Calculated properties

HSE06 run on Al2 As1 Ga2 N3 (Cm), neutral Al-on-Ga antisite (site 4 of 4), 32-atom cell finished: DOS within ~0.4 eV of EF = 0.031 states/eV per atom
B3LYP run on LiP (P21/c), Na substituting for Li (9-fold site), 1 in 32 finished: calculated widest DOS gap near the Fermi level EF = 2.045 eV, calculated energy of the lowest unoccupied state relative to the highest occupied state = 2.045 eV
r2SCAN+D3(BJ)-ATM run on Sc4AuGa3 (P4/mmm), (110) surface, 11.8 Å film finished: DOS within ~0.2 eV of EF = 0.704 states/eV per atom
r2SCAN+D3(BJ)-ATM+SOC run on La1 Os4 Y1 (F-43m), Zr incorporated on the Y sublattice, 1 in 4 finished: substitution energy E_sub = 0.2 eV